* Mo2C [Pbcn], interstitial N, another low site, N next to 6 Mo and 2 C, 2.07 Å from the nearest ideal Mo site: RPBE on rescaled r2SCAN geometries (remark: not checked against measurements; the lowest interstitial has a host atom off its site, which may take a high barrier to reach) relative energy (above r2SCAN's most stable site, which has N next to 6 Mo and 1 C, host C displaced off the lattice sites; without zero-point energy) 0.09 eV
* trigonal Nb2N [P-31m, trigonal], point defect F_i, a further low-energy site, F surrounded by 6 Nb and 8 N, offset 2.18 Å from the closest undisplaced Nb position: r2SCAN+rVV10 on rescaled r2SCAN geometries (remark: not checked against measurements) relative energy (above r2SCAN's most stable site, which has F next to 4 Nb and 3 N; without zero-point energy) 0.30 eV